According to r2SCAN, Zr3V3C (Fd-3m) has a lattice vibrational free energy at 50 K of 39 meV/atom, a lattice vibrational free energy at 100 K of 36 meV/atom, a lattice vibrational free energy at 200 K of 20 meV/atom, a lattice vibrational free energy at 298 K of -6 meV/atom, a lattice vibrational free energy at 600 K of -126 meV/atom and a lattice vibrational free energy at 1000 K of -345 meV/atom. At the r2SCAN level, Cs2Li2TiO4 (P-1) shows a formation enthalpy of -2.43 eV/atom. At the HSE06 + spin-orbit coupling level, electrons in cristobalite-type BAsO4 (I-4) shows a thermoelectric power at 600 K and a carrier density of 1e+18 cm⁻³ of -525 μV K⁻¹, a thermoelectric power at 600 K and a carrier density of 1e+19 cm⁻³ of -329 μV K⁻¹, a thermoelectric power at 600 K and a carrier density of 1e+20 cm⁻³ of -148 μV K⁻¹ and a thermoelectric power at 600 K and a carrier density of 1e+21 cm⁻³ of -41 μV K⁻¹. At the r2SCAN level, monoclinic LiYO2 shows an ε(0) of 12.1. According to r2SCAN, Ba3Er2Cu2PtO10 (C2/m) has a specific heat at constant volume at 298 K of 0.303 J/(g K). At the HSE06 + spin-orbit coupling level, holes in tetragonal Rb2KScF6 (remark: The holes are so heavy that they may hop rather than move in bands, which the calculation assumes) shows a thermoelectric power at 300 K and a carrier density of 1e+18 cm⁻³ of 839 μV K⁻¹, a thermoelectric power at 300 K and a carrier density of 1e+19 cm⁻³ of 641 μV K⁻¹, a thermoelectric power at 300 K and a carrier density of 1e+20 cm⁻³ of 442 μV K⁻¹ and a thermoelectric power at 300 K and a carrier density of 1e+21 cm⁻³ of 244 μV K⁻¹. According to r²SCAN + spin-orbit coupling, tetradymite (Bi2Te2S) (R-3m) (remark: The undoped crystal's own electrons and holes change the coefficient by 10 μV/K or more up to 10¹⁸ per cm³ at 300 K, up to 10¹⁹ at 600 K and up to 10²⁰ at 900 K, and the second set's often at heavier doping and lower temperature too. Those values, of which some even have their sign reversed, hang on the gap, and on giving electrons and holes the same relaxation time. r2SCAN usually makes a gap too narrow. HSE06 gives these bands a gap of 0.18 eV) has an undoped electrical conductivity over relaxation time at 300 K of 0.049 ×10¹⁸ per Ω m s, an undoped electrical conductivity over relaxation time at 600 K of 0.77 ×10¹⁸ per Ω m s and an undoped electrical conductivity over relaxation time at 900 K of 2.5 ×10¹⁸ per Ω m s. At the r²SCAN+rVV10 level, K2PtSe2 (Immm) shows a computed E_g of 1.20 eV.